{"formula": "YReNi4", "sg": "F-43m", "xc": "DFT-r2SCAN", "cell parameter a [angstrom]": 6.870, "mass per unit volume [g/cm³]": 10.44, "mean nearest-neighbour distance [angstrom]": 2.559}